{"compound": "ordered Sc0.25Ga0.25Al0.5N", "space_group": "Pm", "system": "+1.5% uniaxial strain parallel to [010]", "method": "WC", "computed VBM–CBM gap [eV]": 2.91}
{"compound": "CaMgAsBr", "space_group": "Pmm2", "method": "PBEsol", "electron band mass [mₑ]": 0.19}
{"compound": "Li4AgI5", "space_group": "R-3m", "method": "PET-MAD-S 1.6 (machine-learned potential)", "modulus of rigidity (Hill average) [GPa]": 14.60, "isotropic Young's modulus in the Voigt–Reuss–Hill (VRH) scheme [GPa]": 36.37, "C11 [GPa]": 43.69, "C12 [GPa]": 13.71, "C13 [GPa]": 13.49, "C33 [GPa]": 45.11}
{"compound": "Ge2As2Te5", "space_group": "P3m1", "method": "revTPSS", "DOS within ~0.4 eV of E_F [states/eV per atom]": 0.294}
{"compound": "magnesium titanium trioxide", "space_group": "P4mm", "method": "mBJ", "remark": "doubtful", "electron band mass [mₑ]": 1.42}
{"compound": "Sn2PbSiO8", "space_group": "I-4m2", "method": "PBEsol", "density ρ [g cm⁻³]": 6.820, "mean NN distance [angstrom]": 1.880, "lattice parameter a [angstrom]": 6.636, "c [angstrom]": 6.643, "mean first-shell distance at the Sn site [angstrom]": 2.131}
{"compound": "ordered ReS1.5Se0.5", "space_group": "P3m1", "method": "LDA", "electronic density of states at the Fermi level N(E_F) [states/eV per atom]": 0.919, "max. atomic spin moment m_s [μ_B]": 0.000}
{"compound": "NiGa2Te4", "space_group": "P-42m", "method": "PBE", "density ρ [g cm⁻³]": 5.685, "mean NN distance [angstrom]": 2.556, "lattice parameter a [angstrom]": 5.799, "c [angstrom]": 6.154, "average distance from the Ni site to its 4 nearest neighbors [angstrom]": 2.511}